GGA-PBEsol gives AgSnSi2Te4 in P2/m a density of states within about 0.4 eV of the Fermi level of 0.333 states/eV per atom. r2SCAN meta-GGA gives the Vac_Sn^{0} defect (4-fold site) in Sr2Rh4ZnSn3 in P-4m2 (calculated in a cell of 30 atoms) a density of states within about 0.4 eV of the Fermi level of 0.430 states/eV per atom. GGA-PBEsol predicts that the O_N defect in Zr8C5N3 in R-3m (1/6 substitution) has a density of states within about 0.4 eV of the Fermi level of 0.248 states/eV per atom. GGA-PBEsol gives the C_N defect (next to 1 Al) in In3AlN3P in P3m1 (1/12 substitution) a density of states within about 0.4 eV of the Fermi level of 0.078 states/eV per atom. GGA-PBEsol gives LaPdBi2 in C2/m a density of states within about 0.4 eV of the Fermi level of 0.570 states/eV per atom. HSE06 hybrid DFT gives the Pb_Nb defect (site 1 of 3) in TaNb6C2N5 in P-6m2 (x_Pb = 5.56%) a density of states within about 0.4 eV of the Fermi level of 0.277 states/eV per atom. r2SCAN meta-GGA gives the Cl_S defect (4-fold site) in RuCo8S8 in I4/mmm (1/16 substitution) a density of states within about 0.4 eV of the Fermi level of 0.532 states/eV per atom. HSE12s gives the Se_O defect (3-fold site) in CaCuO2 in Cmcm (1/16 substitution) (remark: doubtful: the cell isn't fully relaxed) a density of states within about 0.4 eV of the Fermi level of 0.014 states/eV per atom. GGA-PBEsol predicts that Zr2Co3Al in P63/mmc (remark: doubtful: the average over energy may be far from the value at the Fermi level itself, and can even change the other way) has a density of states within about 0.4 eV of the Fermi level of 0.969 states/eV per atom. r2SCAN meta-GGA predicts that PtNiCu2Al6 in Cm has a density of states within about 0.4 eV of the Fermi level of 0.208 states/eV per atom. r2SCAN+SOC predicts that the N_C defect (next to 2 Tc and 4 U) in UTcC2 in Pnma (x_N = 12.5%) has a density of states within about 0.4 eV of the Fermi level of 1.157 states/eV per atom. r2SCAN+D3(BJ) predicts that the Vac_Zn^{0} defect in RhPt2Zn4 in I4/mmm (calculated in a cell of 28 atoms) has a density of states within about 0.4 eV of the Fermi level of 0.265 states/eV per atom. r2SCAN+SOC gives TaNbMo2C2 in P3m1 a density of states within about 0.4 eV of the Fermi level of 0.370 states/eV per atom. HISS predicts that the Vac_Ta^{0} defect in TaMn2Si in Fm-3m (calculated in a cell of 32 atoms) has a density of states within about 0.4 eV of the Fermi level of 0.335 states/eV per atom, a spin polarisation near the Fermi level of 13.17 %, a net spin moment of the cell of 21.04 μB and a largest spin moment on one atom of 3.435 μB. HSEsol gives Nb3WSi2C6 in P3m1 a density of states within about 0.4 eV of the Fermi level of 0.304 states/eV per atom. r2SCAN+SOC predicts that the Vac_Sn^{0} defect (4-fold site) in Sr2Rh4Sn3Sb in P-4m2 (calculated in a cell of 30 atoms) has a density of states within about 0.4 eV of the Fermi level of 0.560 states/eV per atom. r2SCAN+rVV10 gives BaSr3Rh4Co4Sn8 in I4mm a density of states within about 0.4 eV of the Fermi level of 0.727 states/eV per atom and an energy of mixing from BaRhCoSn2 and SrRhCoSn2 in the P4/nmm structure of 1.726 meV/atom. PBEsol+D3(BJ) predicts that the Sn_Se defect (next to 2 Cu and 2 Ge) in orthorhombic Cu2GeSe3 in Imm2 (1/15 substitution) has a density of states within about 0.4 eV of the Fermi level of 0.258 states/eV per atom. r2SCAN meta-GGA gives Rh5CuAl6 in Immm a density of states within about 0.4 eV of the Fermi level of 0.325 states/eV per atom. MGGAC predicts that ordered CoGe0.625Si0.375 in R3 has a density of states within about 0.4 eV of the Fermi level of 0.522 states/eV per atom. GGA-PBEsol gives Sc4Zr3TiCo8 in Pm-3m (remark: doubtful) a density of states within about 0.4 eV of the Fermi level of 0.861 states/eV per atom, a spin polarisation near the Fermi level of 1.33 % and a largest spin moment on one atom of 0.259 μB. r2SCAN meta-GGA gives HfZr5N3 in Cmmm a density of states within about 0.4 eV of the Fermi level of 0.446 states/eV per atom. r2SCAN+SOC gives the Sn_Nb defect in NbAu2 in P6/mmm (1/9 substitution) a density of states within about 0.4 eV of the Fermi level of 0.448 states/eV per atom. DFT-LDA gives TiVMo2Pd2 in Imma a density of states within about 0.4 eV of the Fermi level of 0.729 states/eV per atom.